DFT results

We ran DFT-PBE on B_F in FLi2 (space group P-3m1, no. 164) (1/9 substitution) and found that its density of states within about 0.4 eV of the Fermi level is 0.157 states/eV per atom. We ran rev-vdW-DF2 on ZrTiSi2 (space group Pmn21) (remark: doubtful: it includes the strain energy of another functional's geometry) and found that its energy of formation is -0.83 eV per atom. When a 2D form of NbScSe4 (space group P2/m, no. 10) (layer count 2) is calculated with DFT-r2SCAN, the work function is 5.85 eV. We ran DFT-PBEsol on the (10-10) Ni2P surface (space group P-62m, no. 189) (20.1 Å thick film) and found that its surface energy is 1.46 J/m². We ran DFT-r2SCAN on GaSe2Tl (space group I4/mcm, no. 140) and found that its mean electron mass is 0.37 electron masses. We ran DFT-PBE on the (0001) surface of β-Sn3N4 (space group P63/m) (6.9 Å film) and found that its surface energy is 1.48 J/m². When the (110) ordered Ta0.5Nb0.5C surface (space group P4/mmm, no. 123) (8.9 Å thick film) is calculated with DFT-PBE (remark: doubtful: it includes the strain energy of another functional's geometry), the surface energy is 1.49 J/m². When a 2D form of As2Se3 is calculated with DFT-PBEsol, the lattice constant a is 3.716 Å, the lattice constant b is 9.388 Å and the height between the outermost atoms is 5.659 Å.